{"formula": "cyclo[C(CH2CH3)CH2CH2CH2CH2](a) → cyclo[C(CH2CH3)CH2CH2CH2CH](a) + H(a) step on a NiSi2(111) slab with Si termination", "xc": "rev-vdW-DF2", "remark": "this method missed its lab check", "activation barrier from the adsorbed reactant [eV]": 1.47}
{"formula": "dissociation of adsorbed MoCl2 into adsorbed MoCl and Cl on C-precovered Mo(110) (5.3 C atoms per nm²)", "case": "A = 1.12 nm²", "xc": "r²SCAN+rVV10//rev-vdW-DF2", "remark": "the same calculation in rev-vdW-DF2 missed its lab check on clean surfaces' barriers; the surface itself rearranges; the layer has a lower arrangement that the search missed; the layer rearranges into a higher form than its reference, and a lower one may exist", "activation barrier from the adsorbed reactant [eV]": 0.03}
{"formula": "reaction Ru(C2H5)Cp(CO)2* → RuCp(CO)2* + C2H5* on Ru(0001) precovered with 5.0 O per nm²", "case": "A = 1.59 nm²", "xc": "RPBE//rev-vdW-DF2", "remark": "the reactant is unbound in this method, so this means little", "activation barrier from the adsorbed reactant [eV]": 0.97}
{"formula": "loss of hydrogen to the surface, cyclo[CH2CH2CH2CH2CH2CH]* → cyclo[CH2CH2CH2CH2CHCH]* + H*, on Si-terminated C54-TiSi2(111)", "xc": "optB88-vdW//rev-vdW-DF2", "remark": "the same calculation in rev-vdW-DF2 missed its lab check", "activation barrier from the adsorbed reactant [eV]": 1.39}
{"formula": "dissociation of CCHCHCHCHC* into CCHCHCHCC* and H* on the Si-terminated TiSi(210) surface (lattice parameters b < c < a)", "xc": "optB88-vdW//rev-vdW-DF2", "remark": "the same calculation in rev-vdW-DF2 missed its lab check", "activation barrier from the adsorbed reactant [eV]": 1.41}
{"formula": "the reaction Hhfac* → hfac* + H* on Al-terminated θ-CuAl2(001)", "case": "Hhfac: hexafluoroacetylacetone (enol), hfac: hexafluoroacetylacetonate", "xc": "rev-vdW-DF2", "remark": "this method missed its lab check", "activation barrier from the adsorbed reactant [eV]": 0.75, "energy of the transition state relative to the gas-phase reactant [eV]": -2.25}
{"formula": "*Al(N(CH3)2)3Cl → *Al(N(CH3)2)2Cl + *N(CH3)2 on Al3Ti(110) (Al-terminated)", "xc": "r²SCAN+rVV10//rev-vdW-DF2", "remark": "the same calculation in rev-vdW-DF2 missed its lab check", "activation barrier from the adsorbed reactant [eV]": 0.49}
{"formula": "surface reaction SiH3N(CH3)2* → SiH2N(CH3)2* + H* on the Si-terminated MnP-type RhSi(011) surface (axes b < a < c)", "xc": "rev-vdW-DF2", "remark": "this method missed its lab check; it probably has a faster way to split", "activation barrier from the adsorbed reactant [eV]": 0.05, "energy of the transition state relative to the gas-phase reactant [eV]": -1.71}
{"formula": "elementary step CH3CH* + * → CH3* + CH* on Ir(111)", "xc": "rev-vdW-DF2", "remark": "this method missed its lab check", "activation barrier from the adsorbed reactant [eV]": 0.89}
{"formula": "elementary step Si(CH3)2* + * → SiCH3* + CH3* on Ni(111)", "xc": "RPBE//rev-vdW-DF2", "activation barrier from the adsorbed reactant [eV]": 0.63}
{"formula": "Ta(CH3C(CH2)CH3)Cl4* dissociation to TaCl4* and CH3C(CH2)CH3* on Al-terminated Al3Ta(110)", "xc": "r²SCAN+rVV10//rev-vdW-DF2", "remark": "the same calculation in rev-vdW-DF2 missed its lab check", "activation barrier from the adsorbed reactant [eV]": 0.24}
{"formula": "CH3NCH2(ads) → CH3NCH(ads) + H(ads) on HfN(100) with mixed Hf/N termination", "xc": "r²SCAN+rVV10//rev-vdW-DF2", "remark": "the same calculation in rev-vdW-DF2 missed its lab check; the program warned about an electronic state", "activation barrier from the adsorbed reactant [eV]": 0.77, "energy of the transition state relative to the gas-phase reactant [eV]": -1.67}
{"formula": "O elimination from cyclo[CH(O)CHCHCHCHCH]* to give C6H6* and O* on the (111) facet of Rh", "xc": "rev-vdW-DF2", "remark": "this method missed its lab check", "activation barrier from the adsorbed reactant [eV]": 0.68}
{"formula": "dissociation of adsorbed CH3NH2 into adsorbed CH3 and NH2 on Si-terminated hexagonal MoSi2(10-11)", "xc": "RPBE//rev-vdW-DF2", "activation barrier from the adsorbed reactant [eV]": 2.24, "energy of the transition state relative to the gas-phase reactant [eV]": 1.60}
{"formula": "CH3NH* → CH3* + NH* on Al/Co-terminated CoAl(110)", "xc": "RPBE//rev-vdW-DF2", "activation barrier from the adsorbed reactant [eV]": 1.40}
{"formula": "the reaction Mo(NH2)Cl4* → Mo(NH)Cl4* + H* on Mo/N-terminated β-Mo2N(001)", "xc": "optB88-vdW//rev-vdW-DF2", "remark": "the same calculation in rev-vdW-DF2 missed its lab check", "activation barrier from the adsorbed reactant [eV]": 1.34}
{"formula": "reaction cyclo[CH(SiI3)CHCHCHCH]* → (Cp)* + SiI3* on Co/Si-terminated CoSi(100)", "xc": "rev-vdW-DF2", "remark": "this method missed its lab check", "activation barrier from the adsorbed reactant [eV]": 0.62, "energy of the transition state relative to the gas-phase reactant [eV]": -1.71}
{"formula": "dissociation of adsorbed SiBrCl2 into SiCl2* and Br* on Si-terminated NbSi2(10-12)", "xc": "RPBE//rev-vdW-DF2", "activation barrier from the adsorbed reactant [eV]": 0.17}
{"formula": "SiH3N(CH3)2(ads) → SiH2N(CH3)2(ads) + H(ads) on the W(110) surface", "xc": "RPBE//rev-vdW-DF2", "remark": "it probably has a faster way to split", "activation barrier from the adsorbed reactant [eV]": 0.09, "energy of the transition state relative to the gas-phase reactant [eV]": -1.96}
{"formula": "the reaction AlH(acac)* → Al(acac)* + H* on Al/Ni-terminated NiAl(110)", "case": "acac: acetylacetonate", "xc": "rev-vdW-DF2", "remark": "this method missed its lab check", "activation barrier from the adsorbed reactant [eV]": 0.13}
{"formula": "*CH3NH decomposition to *CH3 + *NH over the Ni/Si-terminated (010) facet of NiSi (lattice constants b < a < c)", "xc": "optB88-vdW//rev-vdW-DF2", "remark": "the same calculation in rev-vdW-DF2 missed its lab check", "activation barrier from the adsorbed reactant [eV]": 1.86}
{"formula": "the reaction CH3NC* → CH2NC* + H* on Ru/Si-terminated CsCl-type RuSi(110)", "xc": "rev-vdW-DF2", "remark": "this method missed its lab check", "activation barrier from the adsorbed reactant [eV]": 1.30}
{"formula": "CHCHCHCHC* → CHCHCH* + CHC* on Si-terminated PtSi(011) (lattice parameters b < a < c)", "xc": "r²SCAN+rVV10//rev-vdW-DF2", "remark": "the same calculation in rev-vdW-DF2 missed its lab check; the surface itself rearranges", "activation barrier from the adsorbed reactant [eV]": 1.71}
{"formula": "reaction Ti(CH3CH(CH3)O)4(NH2)* → Ti(CH3CH(CH3)O)4(NH)* + H* on N/Ti-terminated TiN(100)", "xc": "RPBE//rev-vdW-DF2", "activation barrier from the adsorbed reactant [eV]": 1.44}